DFT results

GGA-PBEsol gives alpha-ditantalum carbide a density of states within about 0.2 eV of the Fermi level of 0.239 states/eV per atom and a mean Fermi velocity of 4.154 10⁵ m/s.